Computed values

compound, space group, case, method, remark, result, measured
Mo4Co4SiGe3, "P-43m, No. 215", -, PBEsol, -, D_calc 8.398 g cm⁻³; average distance from each atom to its closest neighbor 2.389 angstrom; cell parameter a 5.552 angstrom; average of the 4 shortest interatomic distances from the Mo site 2.404 angstrom, -
YZrTiNi9, "R3m, No. 160", +1% biaxial strain in the (0001) plane, HISS, -, DOS within ~0.4 eV of EF 0.582 states/eV per atom, -
Pd4In3, R-3, +0.75% uniaxial strain along [1-100], PBEsol, -, V/N 16.8 A^3/atom, -
FeCo3Ge, Cmcm, -, PBEsol, -, E_f -0.12 eV/atom, -
Mg2STe, Fdd2, -, SevenNet-l3i5 (machine-learned potential), -, V/N 28.2 A^3/atom, -
Li2CdGeS4, "I-42m, No. 121", -, PET-MAD-S 1.6 (machine-learned potential), -, min. optical phonon freq. at Γ (imag. as negative) 81.98 1/cm, -
MgZn5S4Se2, "P3m1, No. 156", at 4 GPa, r2SCAN+D4, -, conduction-band effective mass 0.19 m_0, -
C2H4N4, "P2_1/c, No. 14", at 1.5 GPa, LDA, doubtful, mh* (harmonic average over directions) 8.747 m_0, -
chalcopyrite CdSnP2, I-42d, +1.8% shear strain between [110] and [001], PBEsol, -, conduction-band effective mass 0.04 m_0, "unstrained CdSnP2 (chalcopyrite, I-42d): electron mass 0.036 m_e (300 K)"
Ta6W5Ru, "Immm, No. 71", -, PBEsol, -, Debye temperature (elastic) 326.3 K, -
Li2BaSiO4, "I-42m, No. 121", -, HSE06, doubtful, mh* (harmonic average over directions) 1.179 m_0, -
Au6Mn5, Immm, -, OFR2, -, magnetic moment per atom 0.38 μB per atom, -